Crystal & Case & Functional & Remark & Result \\
\hline
reaction Al(EtCp)Cl* → Al(EtCp)* + Cl* on Al/Ni-terminated NiAl(110) & - & rev-vdW-DF2 & this method missed its lab check & E_TS − E_IS, with the adsorbed reactant as initial state 0.13 eV \\
CHNH₂* → CNH₂* + H* on the Si-terminated tetragonal MoSi₂(112) surface & - & r²SCAN+rVV10//rev-vdW-DF2 & the same calculation in rev-vdW-DF2 missed its lab check; the surface itself rearranges & E_TS − E_IS, with the adsorbed reactant as initial state 1.02 eV \\
surface reaction SiH₂SiH₂* → 2 SiH₂* over the Si-terminated (112) plane of tetragonal WSi₂ & - & rev-vdW-DF2 & this method missed its lab check & E_TS − E_IS, with the adsorbed reactant as initial state 0.84 eV \\
CH₂NH₂* → CH₂* + NH₂* on Ru(101̄1) & - & optB88-vdW//rev-vdW-DF2 & the same calculation in rev-vdW-DF2 missed its lab check & E_TS − E_IS, with the adsorbed reactant as initial state 1.09 eV \\
step Ni(CH₃C(O)CHC(CH₂)O)* → Ni* + CH₃C(O)CHC(CH₂)O* on the (111) face of NiSi, Ni/Si-terminated & - & r²SCAN+rVV10//rev-vdW-DF2 & the same calculation in rev-vdW-DF2 missed its lab check & E_TS − E_IS, with the adsorbed reactant as initial state 0.82 eV \\
decomposition of surface-bound SiHN(CH₃)₂ to N(CH₃)₂* and SiH* on Ru/Si-terminated CsCl-type RuSi (110) & - & optB88-vdW//rev-vdW-DF2 & the same calculation in rev-vdW-DF2 missed its lab check & E_TS − E_IS, with the adsorbed reactant as initial state 1.07 eV \\
CHCHO(a) → C₂H₂(a) + O(a) on the Mo(321) facet & - & r²SCAN+rVV10//rev-vdW-DF2 & the same calculation in rev-vdW-DF2 missed its lab check & E_TS − E_IS, with the adsorbed reactant as initial state 0.36 eV \\
CF₂C(O)CCO(a) → CFC(O)CCO(a) + F(a) on the Cu(111) facet & - & optB88-vdW//rev-vdW-DF2 & the same calculation in rev-vdW-DF2 missed its lab check & E_TS − E_IS, with the adsorbed reactant as initial state 0.56 eV \\
scission of SiF₂I* into SiF₂* and I* on the (011) face of IrSi terminated by Si (axes b < a < c) & - & optB88-vdW//rev-vdW-DF2 & the same calculation in rev-vdW-DF2 missed its lab check & E_TS − E_IS, with the adsorbed reactant as initial state 0.09 eV \\
surface reaction CHCHC_ads → CCHC_ads + H_ads on Rh(111) with 4.0 × 10¹⁴ cm⁻² of preadsorbed CH₃C & surface cell area 1.01 nm² & RPBE//rev-vdW-DF2 & - & E_TS − E_IS, with the adsorbed reactant as initial state 0.66 eV; activation barrier for the back reaction starting from separately adsorbed products 0.54 eV; change in apparent activation energy relative to the clean surface, both measured from the gas phase 0.24 eV \\
splitting of chemisorbed HCHO into adsorbed CH₂ and an oxygen adatom on Al-terminated Al₃Ta(110) & - & optB88-vdW//rev-vdW-DF2 & the same calculation in rev-vdW-DF2 missed its lab check & E_TS − E_IS, with the adsorbed reactant as initial state 0.22 eV; apparent activation barrier, referenced to the gas-phase reactant -1.44 eV \\
Mo(NH₂)Cl₂* → Mo(NH₂)Cl* + Cl* on the Mo/N-terminated β-Mo₂N(001) surface & - & rev-vdW-DF2 & this method missed its lab check & E_TS − E_IS, with the adsorbed reactant as initial state 0.04 eV \\
the reaction SiI3CH2CHCH2* → CH2CHCH2* + SiI3* on Si-terminated PtSi(011) (axes b < a < c) & - & optB88-vdW//rev-vdW-DF2 & the same calculation in rev-vdW-DF2 missed its lab check; a much lower path may exist; only an estimate, as no saddle converged & E_TS − E_IS, with the adsorbed reactant as initial state 1.41 eV; apparent activation barrier, referenced to the gas-phase reactant -0.68 eV \\
reaction Al(CH3CH(CH2)CH3)(iPr-amd)* → Al(CH3CH(CH2)CH3)* + iPr-amd* on Al-terminated θ-CuAl2(001) & iPr-amd: N,N'-diisopropylacetamidinate & RPBE//rev-vdW-DF2 & the saddle has no imaginary mode on a rigid slab; DFT didn't follow the whole path & E_TS − E_IS, with the adsorbed reactant as initial state 0.93 eV \\
the reaction Ti(CH3)2Cp2* → Ti(cyclo[CCHCHCHCH])(CH3)2(Cp)* + H* on Al-terminated Al3Ti(110) & - & rev-vdW-DF2 & this method missed its lab check; it probably has a faster way to split & E_TS − E_IS, with the adsorbed reactant as initial state 1.19 eV; apparent activation barrier, referenced to the gas-phase reactant 0.54 eV \\
elementary step AlBr₂* → AlBr* + Br* at the Al/Sc-terminated (111) surface of Al₃Sc & - & rev-vdW-DF2 & this method missed its lab check & E_TS − E_IS, with the adsorbed reactant as initial state 0.12 eV \\
Ir(CH₂CHCH)* → Ir* + CH₂CHCH* on the Ir(111) surface & - & RPBE//rev-vdW-DF2 & the saddle has no imaginary mode on a rigid slab & E_TS − E_IS, with the adsorbed reactant as initial state 1.17 eV \\
elementary step CH₃C(CH₃)O* → CH₃C(CH₂)O* + H* at the N/Ti-terminated (100) surface of TiN & - & r²SCAN+rVV10//rev-vdW-DF2 & the same calculation in rev-vdW-DF2 missed its lab check & E_TS − E_IS, with the adsorbed reactant as initial state 1.14 eV; apparent activation barrier, referenced to the gas-phase reactant -0.18 eV \\
the reaction CH3N(CH2)CH2* → CH3N(CH)CH2* + H* on Ni(111) & - & RPBE//rev-vdW-DF2 & - & E_TS − E_IS, with the adsorbed reactant as initial state 0.58 eV \\
bond scission in CH₂C(C)CH* to give CH₂CC* and CH* on the N-terminated ε-TaN(101̄1) slab & - & RPBE//rev-vdW-DF2 & - & E_TS − E_IS, with the adsorbed reactant as initial state 1.44 eV \\
the reaction SiH4* → SiH3* + H* on Si-terminated CoSi2(111) precovered with 16.1 Si per nm² & 1.12 nm² cell & optB88-vdW//rev-vdW-DF2 & the same calculation in rev-vdW-DF2 missed its lab check on clean surfaces' barriers & E_TS − E_IS, with the adsorbed reactant as initial state 0.70 eV; activation barrier for the back reaction starting from separately adsorbed products 1.59 eV; apparent activation barrier, referenced to the gas-phase reactant 0.46 eV \\
the reaction SiCl3F* → SiCl3* + F* on Si-terminated Mo5Si3(110) & - & rev-vdW-DF2 & this method missed its lab check & E_TS − E_IS, with the adsorbed reactant as initial state 0.84 eV; apparent activation barrier, referenced to the gas-phase reactant 0.46 eV \\
the reaction SiClF3* → SiF3* + Cl* on Si-terminated C54-TiSi2(111) & - & r²SCAN+rVV10//rev-vdW-DF2 & the same calculation in rev-vdW-DF2 missed its lab check & E_TS − E_IS, with the adsorbed reactant as initial state 0.81 eV; apparent activation barrier, referenced to the gas-phase reactant 0.53 eV \\
SiHOH(a) → SiOH(a) + H(a) on the W(110) facet & - & rev-vdW-DF2 & this method missed its lab check & E_TS − E_IS, with the adsorbed reactant as initial state 0.04 eV \\
the reaction RhCl(CO)* → RhCl* + CO* on Si-terminated MnP-type RhSi(011) (axes b < a < c) & - & optB88-vdW//rev-vdW-DF2 & the same calculation in rev-vdW-DF2 missed its lab check; the barrier may be far too high, as the path may not begin at the reactant's lowest pose & E_TS − E_IS, with the adsorbed reactant as initial state 0.94 eV \\
elementary step CHOH* → COH* + H* at the Al/Ir-terminated (110) surface of IrAl & - & rev-vdW-DF2 & this method missed its lab check & E_TS − E_IS, with the adsorbed reactant as initial state 0.98 eV \\
splitting of chemisorbed MoCl₄ into adsorbed MoCl₃ and a chlorine adatom on Si-terminated Mo₃Si(110) & - & r²SCAN+rVV10//rev-vdW-DF2 & the same calculation in rev-vdW-DF2 missed its lab check; it probably has a faster way to split & E_TS − E_IS, with the adsorbed reactant as initial state 0.12 eV; apparent activation barrier, referenced to the gas-phase reactant -2.86 eV \\
reaction Al(EtCp)Cl* → Al(EtCp)* + Cl* on Al/Co-terminated CoAl(110) & - & r²SCAN+rVV10//rev-vdW-DF2 & the same calculation in rev-vdW-DF2 missed its lab check; the barrier may be too low, as DFT didn't follow the whole path; the slab's lower magnetic state isn't used & E_TS − E_IS, with the adsorbed reactant as initial state 0.94 eV \\
the reaction CNH* → CN* + H* on Si-terminated TaSi2(10-12) & - & optB88-vdW//rev-vdW-DF2 & the same calculation in rev-vdW-DF2 missed its lab check; the surface itself rearranges; the barrier may be far too high, as the path may not begin at the reactant's lowest pose & E_TS − E_IS, with the adsorbed reactant as initial state 1.33 eV \\